First-principles data

[GGA-PBE] Bi3SbTe6, two-dimensional (2D) nanosheet, +2.4% uniaxial strain along a shortest lattice vector, other dimensions held: electron affinity χ = 4.6 eV